With hybrid DFT (HSE06), we obtain for In3Ga2P4Sb (R3m) (+0.8% biaxial strain in the (0001) plane) a calculated bandgap energy of 0.00 eV. Calculations on Nb4MoN5 (Amm2) with vdW-DF-cx yield a calculated bandgap energy of 0.00 eV. With DFT (r2SCAN), we obtain for ZnIn2SnN4 (I-4) (+2.25% shear strain between [100] and [001]) (remark: doubtful: the gap is so narrow that the bands may be crossed or inverted) a calculated bandgap energy of 0.04 eV. Calculations on Ga5As4Sb (I-4m2, no. 119) with HSE12 yield a calculated bandgap energy of 1.30 eV. Calculations on Cd2STe (R3m) with DSH yield a calculated bandgap energy of 1.19 eV. With DFT (LDA), we obtain for Mg7ZnGe4 (P-43m, no. 215) a calculated bandgap energy of 0.00 eV. Calculations on MgCdSe2 (Pmn2_1, no. 31) with DFT (LDA) yield a calculated bandgap energy of 0.90 eV. Calculations on Zr3S5Te (P3m1, no. 156) (under uniaxial strain of +3% in the [11-20] direction, other dimensions fixed) with BEEF-vdW yield a calculated bandgap energy of 0.00 eV. With DFT (PBEsol), we obtain for La3PAs2 (Immm, no. 71) a calculated bandgap energy of 0.00 eV. With hybrid DFT (HSE06), we obtain for Sn3Te4 (R-3m, no. 166) a calculated bandgap energy of 0.00 eV. With hybrid DFT (HSE06), we obtain for Sc6TeSe12 (R-3, no. 148) a calculated bandgap energy of 0.00 eV. With PBEsol+DMFT, we obtain for VMo2CrO6 (R3, no. 146) (under 2 GPa) a calculated bandgap energy of 0.00 eV.